At the r2SCAN meta-GGA level, a (130)-oriented surface of orthorhombic BaYCuTe3 (No. 63) shows a surface energy γ of 0.35 J/m².
At the r²SCAN+rVV10 level, a neutral V_Cd center in monoclinic K2Cd3Te4 (No. 15) (Cd-rich regime) shows a defect formation energy of 1.88 eV.
At the r2SCAN meta-GGA level, rhombohedral LuRhO3 (No. 161) shows a decomposition energy ΔEd (compound minus competing phases) of 65 meV/atom.
According to r²SCAN+rVV10, monoclinic Cs2AgH2I2F3 (No. 5) has an average volume per atom of 25.1 Å³/atom.
According to r2SCAN meta-GGA, a neutral N vacancy in LiMoN2 (R3m) (N-rich) has a defect formation energy of -1.44 eV.
According to HSE06 hybrid DFT, rhombohedral Be3AsN (No. 161) has a calculated band gap of 1.40 eV.
Experimentally, K2O2 (Cmce) has a density of 2.4 g/cm³. According to r2SCAN meta-GGA, hexagonal K2O2 (No. 189) has a crystal density of 2.56 g/cm³, a decomposition energy ΔEd (compound minus competing phases) of 26 meV/atom and an E_coh of 3.00 eV atom⁻¹.
At the r2SCAN meta-GGA level, a (0001)-oriented surface of rhombohedral TiTaP2 (No. 166) shows a work function φ of 5.40 eV.
At the HSE06 hybrid DFT level, monoclinic ZnScGaO4 (No. 10) shows a calculated minimum vertical gap between the valence and conduction bands of 4.34 eV.
According to r2SCAN meta-GGA, triclinic Mg6VMn3Fe5H30 (No. 1) (remark: the magnetic order is undecided) has a max. atomic moment of 3.92 μB, a magnetization of 0.29 T and an energy advantage of parallel spin alignment over the best alternative arrangement of -5 meV per magnetic atom.
According to HSE06 hybrid DFT, orthorhombic Rb2Cu3AlS4 (No. 72) has a calculated band gap of 3.01 eV.
At the r2SCAN meta-GGA level, a neutral Zn vacancy in Zn2OH(OH) (Cmc21) (Zn-rich) shows a defect formation energy of 0.89 eV.